compound	space group	method	result
eta-Fe2OTi4	-	r2SCAN meta-GGA	average QTAIM atomic volume of Ti 10.8 Å3; average QTAIM atomic volume of Fe 18.6 Å3; average QTAIM atomic volume of O 10.0 Å3
C6H6LiNO4	#14	r2SCAN+rVV10	average QTAIM atomic volume of Li 3.0 Å3; average QTAIM atomic volume of C 9.2 Å3; average QTAIM atomic volume of O 17.8 Å3; average QTAIM atomic volume of N 9.6 Å3; average QTAIM atomic volume of H 4.5 Å3
NiZnGe	P4/nmm	r2SCAN meta-GGA	average QTAIM atomic volume of Ni 11.8 Å3; average QTAIM atomic volume of Zn 13.0 Å3; average QTAIM atomic volume of Ge 17.4 Å3
Au3Pd3Sc2	#155	r2SCAN meta-GGA	average QTAIM atomic volume of Sc 10.5 Å3; average QTAIM atomic volume of Pd 18.5 Å3; average QTAIM atomic volume of Au 20.7 Å3
MoO8V2	#35	r2SCAN+rVV10	average QTAIM atomic volume of V 6.7 Å3; average QTAIM atomic volume of Mo 8.8 Å3; average QTAIM atomic volume of O 14.5 Å3
Br8Li3MgTl3	#166	r2SCAN+rVV10	average QTAIM atomic volume of Li 4.0 Å3; average QTAIM atomic volume of Tl 31.3 Å3; average QTAIM atomic volume of Mg 6.0 Å3; average QTAIM atomic volume of Br 37.2 Å3
barium tetragermanate	#150	r2SCAN meta-GGA	average QTAIM atomic volume of Ba 25.5 Å3; average QTAIM atomic volume of Ge 7.1 Å3; average QTAIM atomic volume of O 14.7 Å3
Np3O12Tl2Zn	#2	r2SCAN+U	average QTAIM atomic volume of Tl 35.6 Å3; average QTAIM atomic volume of Zn 8.5 Å3; average QTAIM atomic volume of Np 13.8 Å3; average QTAIM atomic volume of O 15.7 Å3
Co2Mn	#63	r2SCAN meta-GGA	average QTAIM atomic volume of Mn 10.9 Å3; average QTAIM atomic volume of Co 12.1 Å3
EuFeH6K	#216	r2SCAN meta-GGA	average QTAIM atomic volume of K 17.4 Å3; average QTAIM atomic volume of Eu 20.6 Å3; average QTAIM atomic volume of Fe 10.8 Å3; average QTAIM atomic volume of H 9.2 Å3
C6H8ClNO	#14	r2SCAN+rVV10	average QTAIM atomic volume of C 9.7 Å3; average QTAIM atomic volume of H 5.0 Å3; average QTAIM atomic volume of O 15.7 Å3; average QTAIM atomic volume of N 12.3 Å3; average QTAIM atomic volume of Cl 35.3 Å3
NaCuTiS3	Pnma	r2SCAN meta-GGA	average QTAIM atomic volume of Na 9.5 Å3; average QTAIM atomic volume of Cu 11.8 Å3; average QTAIM atomic volume of Ti 8.9 Å3; average QTAIM atomic volume of S 26.7 Å3
IrMg2Pd	#225	r2SCAN meta-GGA	average QTAIM atomic volume of Mg 5.1 Å3; average QTAIM atomic volume of Ir 27.9 Å3; average QTAIM atomic volume of Pd 22.2 Å3
CaIrO6Pt	#163	r2SCAN meta-GGA	average QTAIM atomic volume of Ca 12.3 Å3; average QTAIM atomic volume of Pt 12.5 Å3; average QTAIM atomic volume of Ir 11.0 Å3; average QTAIM atomic volume of O 13.4 Å3
MgScSn2	#123	r2SCAN meta-GGA	average QTAIM atomic volume of Sc 13.4 Å3; average QTAIM atomic volume of Mg 7.5 Å3; average QTAIM atomic volume of Sn 34.9 Å3
Y6GaSi2	Immm	r2SCAN meta-GGA	average QTAIM atomic volume of Y 21.9 Å3; average QTAIM atomic volume of Ga 40.7 Å3; average QTAIM atomic volume of Si 30.0 Å3
Ce2Cs2Se6Sn	#12	r2SCAN+rVV10	average QTAIM atomic volume of Cs 39.2 Å3; average QTAIM atomic volume of Ce 19.8 Å3; average QTAIM atomic volume of Sn 23.7 Å3; average QTAIM atomic volume of Se 38.4 Å3
BiMoO4	#63	r2SCAN+U	average QTAIM atomic volume of Bi 19.4 Å3; average QTAIM atomic volume of Mo 9.4 Å3; average QTAIM atomic volume of O 13.3 Å3
Sc5SnSi2	I4/mcm	r2SCAN meta-GGA	average QTAIM atomic volume of Sc 13.8 Å3; average QTAIM atomic volume of Sn 40.9 Å3; average QTAIM atomic volume of Si 28.7 Å3
CuZnSe2	R3m	r2SCAN meta-GGA	average QTAIM atomic volume of Cu 14.6 Å3; average QTAIM atomic volume of Zn 14.3 Å3; average QTAIM atomic volume of Se 28.3 Å3
Lu6O12Se	#148	r2SCAN meta-GGA	average QTAIM atomic volume of Lu 11.8 Å3; average QTAIM atomic volume of Se 6.8 Å3; average QTAIM atomic volume of O 13.2 Å3
Al2Ba3F12	#58	r2SCAN meta-GGA	average QTAIM atomic volume of Ba 23.1 Å3; average QTAIM atomic volume of Al 3.0 Å3; average QTAIM atomic volume of F 13.6 Å3
O6Si2Sn	#15	r2SCAN meta-GGA	average QTAIM atomic volume of Sn 9.9 Å3; average QTAIM atomic volume of Si 2.7 Å3; average QTAIM atomic volume of O 15.5 Å3
CeN4Na2W	#31	r2SCAN meta-GGA	average QTAIM atomic volume of Na 8.9 Å3; average QTAIM atomic volume of Ce 19.3 Å3; average QTAIM atomic volume of W 12.9 Å3; average QTAIM atomic volume of N 19.4 Å3